{"compound": "monoclinic V6PdPtSiGe3", "space_group": "Pm, no. 6", "method": "HISS", "remark": "doubtful: it includes the strain energy of another functional's geometry", "energy of mixing from PtPdV6Si4 and PtPdV6Ge4 in the Pm structure [meV/atom]": 1.869}